At the DFT-PBEsol level, CoNiGeSi in P2$_{1}$/m (-1.5% biaxial strain in the (001) plane) (remark: doubtful: the average over energy may be far from the value at the Fermi level itself, and can even change the other way) shows a density of states within about 0.2 eV of the Fermi energy of 0.378 states/eV per atom. At the rVV10 level, CoAl2 in P-3m1 shows a density of states within about 0.2 eV of the Fermi energy of 0.603 states/eV per atom, a Fermi velocity averaged over the Fermi surface of 4.661 10⁵ m/s, a degree of spin polarisation around E$_{F}$ of -6.69 % and a largest on-site spin moment of 0.593 Bohr magnetons. According to DFT (r2SCAN), In3GaP4 in Pmmm (at 3 GPa) (remark: doubtful) has a density of states within about 0.2 eV of the Fermi energy of 0.347 states/eV per atom. At the r2SCAN+rVV10 level, Mg2Sn2Se3S in I4/mmm (at 1 GPa) (remark: doubtful) shows a density of states within about 0.2 eV of the Fermi energy of 0.040 states/eV per atom. At the DFT-PBEsol level, Pt2NiGe2 in Amm2 (at 5 GPa) shows a density of states within about 0.2 eV of the Fermi energy of 0.406 states/eV per atom. According to DFT-PBE, AgCuAl3 in P3m1 has a density of states within about 0.2 eV of the Fermi energy of 0.288 states/eV per atom. According to DFT-PBEsol, SnGe in I-4m2 has a density of states within about 0.2 eV of the Fermi energy of 0.427 states/eV per atom. According to DFT-PBE, Fe3Rh3AsP2 in Pm has a density of states within about 0.2 eV of the Fermi energy of 0.689 states/eV per atom, a degree of spin polarisation around E$_{F}$ of -76.37 % and a largest on-site spin moment of 2.419 Bohr magnetons.